Simulation summary

Task: estimate the AM05 result for TaNbVC<sub>2</sub> in R3m (remark: doubtful: it includes the strain energy of another functional's geometry).
Answer: formation energy from the elements -0.56 eV per atom

Task: estimate the r2SCAN result for HfTiTa<sub>2</sub>N<sub>4</sub> in P2/m.
Answer: formation energy from the elements -1.51 eV per atom

Q: What does LDA give for Nb6IrAu in Pm-3 (1 + 1 superlattice)?
A: The formation energy from the elements is -0.27 eV per atom.

Task: estimate the LDA result for CoNi<sub>3</sub>Al<sub>4</sub>Si<sub>4</sub> in Cm (superlattice, 2/2 stacking).
Answer: formation energy from the elements -0.55 eV per atom

Q: What does r2SCAN give for H<sub>2</sub>CaCdO<sub>2</sub>Cl<sub>2</sub> in P3m1 (superlattice, 3/3 stacking)?
A: The formation energy from the elements is -1.81 eV per atom.

Q: What does MACE-MPA-0 (machine-learned potential) give for β-magnesium arsenide?
A: The formation energy from the elements is -0.59 eV per atom.
Experimentally, Mg3As2 (phase not stated) has a formation enthalpy of -88.8 kcal/mol (298 K).

Task: estimate the PW91 result for Zr<sub>2</sub>HfTaGe<sub>4</sub> in Pmmm (superlattice, 1/1 stacking) (remark: doubtful: it includes the strain energy of another functional's geometry).
Answer: formation energy from the elements -0.42 eV per atom

Q: What does r2SCAN give for AlGaCO in R3m (superlattice, 4/4 stacking) (remark: doubtful: it includes the strain energy of another functional's geometry)?
A: The formation energy from the elements is -0.91 eV per atom.

Q: What does LDA give for BaAsP in P6/mmm (superlattice, 1/1 stacking) (remark: doubtful: it includes the strain energy of another functional's geometry)?
A: The formation energy from the elements is -0.72 eV per atom.

Task: estimate the PBE result for AuSn<sub>2</sub>Sb<sub>2</sub> in Pban (superlattice, 2/2 stacking).
Answer: formation energy from the elements 0.02 eV per atom

Q: What does PBE give for CuAgAl<sub>2</sub>Se<sub>4</sub> in Pc (superlattice, 2/2 stacking)?
A: The formation energy from the elements is -0.61 eV per atom.

Q: What does PBEsol give for CsRbAu2Te2 in Pmm2 (1 + 1 superlattice)?
A: The formation energy from the elements is -0.63 eV per atom.

Task: estimate the PBE result for orthorhombic palladium monogermanide.
Answer: formation energy from the elements -0.45 eV per atom

Q: What does PBE give for TaWMo2As2P2 in Pmm2 (2 + 2 superlattice)?
A: The formation energy from the elements is -0.43 eV per atom.

Q: What does SevenNet-l3i5 (machine-learned potential) give for Cd<sub>2</sub>MgN<sub>2</sub> in I4/mmm?
A: The formation energy from the elements is 0.35 eV per atom.

Task: estimate the PBEsol result for NaBiTe<sub>2</sub> in I4<sub>1</sub>/amd.
Answer: formation energy from the elements -0.48 eV per atom

Task: estimate the LDA result for SrCd2As2 in P-3m1 (remark: doubtful: it includes the strain energy of another functional's geometry).
Answer: formation energy from the elements -0.66 eV per atom

Q: What does PET-MAD-S 1.6 (machine-learned potential) give for a sheet of LuTlPI (remark: doubtful: it includes the strain energy of another functional's geometry)?
A: The formation energy from the elements is -1.13 eV per atom.

Task: estimate the PBEsol result for CdZnSeS in R3m.
Answer: formation energy from the elements -0.61 eV per atom

Task: estimate the PBEsol result for RbO in Immm.
Answer: formation energy from the elements -1.09 eV per atom
Experimentally, RbO (Immm) has a formation enthalpy of -472 kJ/mol for Rb2O2 (298 K).

Q: What does SevenNet-l3i5 (machine-learned potential) give for ScNbRu<sub>2</sub> in Fm-3m?
A: The formation energy from the elements is -0.54 eV per atom.

Q: What does rSCAN give for YNi2 in Fd-3m (remark: doubtful: it includes the strain energy of another functional's geometry)?
A: The formation energy from the elements is -0.38 eV per atom.

Q: What does PBEsol give for LaYBr<sub>6</sub> in P-6?
A: The formation energy from the elements is -2.11 eV per atom.

Task: estimate the MACE-MPA-0 (machine-learned potential) result for LaCeBr6 in P-6.
Answer: formation energy from the elements -2.12 eV per atom

Q: What does r2SCAN+rVV10 give for a freestanding sheet of molybdenum ditelluride?
A: The formation energy from the elements is -0.22 eV per atom.

Task: estimate the PBE result for Mg<sub>3</sub>S<sub>2</sub>Se in R3 (remark: doubtful: it includes the strain energy of another functional's geometry).
Answer: formation energy from the elements -1.29 eV per atom

Q: What does PBEsol give for ZnCdO<sub>2</sub> in P4/mmm?
A: The formation energy from the elements is -1.12 eV per atom.

Q: What does r2SCAN give for a freestanding sheet of HfSTe (remark: doubtful: it includes the strain energy of another functional's geometry)?
A: The formation energy from the elements is -1.20 eV per atom.

Q: What does MACE-MPA-0 (machine-learned potential) give for In<sub>3</sub>GaAl<sub>2</sub>As<sub>6</sub> in P-4m2?
A: The formation energy from the elements is -0.32 eV per atom.

Task: estimate the r2SCAN result for TaNbMo<sub>2</sub>S<sub>8</sub> in Pm (superlattice, 1/1 stacking) (remark: doubtful: it includes the strain energy of another functional's geometry).
Answer: formation energy from the elements -1.07 eV per atom

Q: What does PBEsol give for InGa<sub>2</sub>AsSb<sub>2</sub> in P3m1?
A: The formation energy from the elements is -0.14 eV per atom.

Q: What does PW91 give for HfZrGeSiS<sub>2</sub> in Pmm2 (superlattice, 1/1 stacking) (remark: doubtful: it includes the strain energy of another functional's geometry)?
A: The formation energy from the elements is -1.15 eV per atom.